Simulation summary

1. IrSiSr [Cmce, #64]: r2SCAN reflectance (λ = 450 nm) 36 %, reflectance (λ = 550 nm) 40 %, reflectance (λ = 633 nm) 47 %, reflectance (λ = 650 nm) 48 %
2. Rb3PbNp2O9 [P-3m1]: r2SCAN+U average volume of rubidium atoms by Bader partitioning 22.2 Å3, average volume of lead atoms by Bader partitioning 16.6 Å3, average volume of neptunium atoms by Bader partitioning 14.1 Å3, average volume of oxygen atoms by Bader partitioning 14.4 Å3
3. Sc3Zn2Sn [Cmmm]: r2SCAN absorptive part of the interband relative permittivity at 0.5 eV 21, absorptive part of the interband relative permittivity at 0.75 eV 23, absorptive part of the interband relative permittivity at 1 eV 23, absorptive part of the interband relative permittivity at 1.25 eV 32, absorptive part of the interband relative permittivity at 1.5 eV 30, absorptive part of the interband relative permittivity at 2 eV 21
4. Li5MnCl8 [Cmmm]: r2SCAN+U splitting between the top valence band and the next same-spin band 0.49 eV